Calculated properties

Task: estimate the TASK result for a Ga vacancy near the interface of a HfO2 layer on a GaN(0001) substrate (0.9 Å into GaN from interface 1, Ga-face GaN (0001) / HfO2, mixed 3 N, 1 O coordination) (remark: one site in one model; the defect moves or rebonds away from this site; includes a wider rearrangement of the stack; not converged with the cell's size; the same calculation in HSE06 missed its lab check).
Answer: E(+4/+3) − EV, with EV of GaN 0.18 eV, E(+3/+2) − EV, with EV of GaN 1.66 eV, E(+2/+1) − EV, with EV of GaN 1.27 eV and E(+1/-2) − EV, with EV of GaN 1.27 eV

Q: What does CCSD(T) with a fixed core hole on r2SCAN+rVV10 geometries give for an O atom (bonded to H and C; O-C 1.42 Å) of gaseous ethylene glycol (isolated molecule)?
A: The XPS chemical shift of O 1s vs. O bonded to 2 H in H2O(g) is -1.18 eV.